Q: What does HSE06 on r2SCAN+rVV10 geometries give for beryllium-doped Hf0.5Zr0.5O2 in the polar Pca2_1 phase, Be on 3.12% of cation sites with compensating V_O on 1.56% of O sites ((111) film at -2% biaxial strain, one quasi-random Zr16Hf15BeO63 cell, uniform polarization reversal with oxygen crossing the cation planes, through Pbcm)?
A: The computed band gap (at the transition state) is 5.2 eV.

Task: estimate the hybrid DFT (HSE06) result for Cl_{O}–Y_{Zr} in monoclinic ZrO2 [P2_1/c] (charge -1, spin 1/2, on the O site with 3 Zr at a mean 2.09 Å, about C1 symmetry, nucleus: Zr with 6 O at 2.09 to 2.29 Å and 1 Cl at 2.46 Å, with the most spin) (remark: hardly checked against measurements for such a metal; much of the isotropic part may be the PAW potential's error; the isotropic part is numerically unsure by about 3 MHz; the orbital term is left out, and may be large; the isotropic part lacks core polarization).
Answer: ⁹¹Zr Fermi contact term A_iso 60.4 MHz